DFT results

r²SCAN ΔSCF predicts that an O atom (neighbours Ga at 1.89 Å (which has 4 O), Zn at 1.94 Å (4 O), Zn at 2.05 Å (4 O), Zn at 2.16 Å (4 O); 2.61 Å from the defect) at interstitial H (charge -1; as H on metal; nearest metals Zn at 1.7 Å, Zn at 2.0 Å, Zn at 2.4 Å, Zn at 2.5 Å and Zn at 2.9 Å) in amorphous Ga-Zn mixed oxide with a molar Ga-to-Zn ratio of 1:5 (remark: not checked against measurements; a learned potential made the glass; usually not the lowest form at this charge; without the cell's charged background, about 0.2 eV higher per unit of positive charge) has an O 1s BE shift vs. mean O BE of the defect-free film of -0.16 eV.